Computed values

When the reaction MoO2Cl2(g) + 3/8 (CH3)2NNH2(g) → Mo(s) + 3/4 CO2(g) + 3/8 N2(g) + 2 HCl(g) + 1/2 H2O(g) is calculated with r2SCAN+rVV10//rev-vdW-DF2 (remark: this method missed its lab check, putting depositions too far uphill), the reaction energy without zero-point or thermal corrections is 1.40 eV, the Gibbs free energy of reaction at 200 °C and 1 bar partial pressure of each gas is -0.20 eV, the Gibbs free energy of reaction at 300 °C and 1 bar partial pressure of each gas is -0.49 eV and the Gibbs free energy of reaction at 400 °C and 1 bar partial pressure of each gas is -0.78 eV.

We ran r2SCAN+rVV10//rev-vdW-DF2 on the reaction NbCl5(g) + 2 SiCl4(g) + 13/2 H2(g) → NbSi2(s) + 13 HCl(g) (remark: this method missed its lab check, putting depositions too far uphill) and found that its reaction energy without zero-point or thermal corrections is 8.34 eV, its Gibbs free energy of reaction at 200 °C and 1 bar partial pressure of each gas is 5.73 eV, its Gibbs free energy of reaction at 300 °C and 1 bar partial pressure of each gas is 5.18 eV and its Gibbs free energy of reaction at 400 °C and 1 bar partial pressure of each gas is 4.64 eV.

We ran r2SCAN+rVV10//rev-vdW-DF2 on the reaction Ru(cymene)(chd)(g) + 2 CH3CH(CH3)OH(g) → Ru(s) + C6H6(g) + 2 CH3C(CH3)O(g) + 5 C2H4(g) (chd: 1,3-cyclohexadiene, cymene: p-cymene) (remark: this method missed its lab check, putting depositions too far uphill) and found that its reaction energy without zero-point or thermal corrections is 4.20 eV, its Gibbs free energy of reaction at 200 °C and 1 bar partial pressure of each gas is -0.47 eV, its Gibbs free energy of reaction at 300 °C and 1 bar partial pressure of each gas is -1.34 eV and its Gibbs free energy of reaction at 400 °C and 1 bar partial pressure of each gas is -2.19 eV.

When the reaction Rh(Me-amd)(CO)2(g) + 13/2 H2O2(g) → Rh(s) + 4 CO2(g) + 2 HCN(g) + 3 H2(g) + 7 H2O(g) (Me-amd: N,N'-dimethylacetamidinate) is calculated with RPBE//rev-vdW-DF2 (remark: this method missed its lab check, putting depositions too far uphill), the reaction energy without zero-point or thermal corrections is -18.04 eV, the Gibbs free energy of reaction at 200 °C and 1 bar partial pressure of each gas is -24.10 eV, the Gibbs free energy of reaction at 300 °C and 1 bar partial pressure of each gas is -25.18 eV and the Gibbs free energy of reaction at 400 °C and 1 bar partial pressure of each gas is -26.26 eV.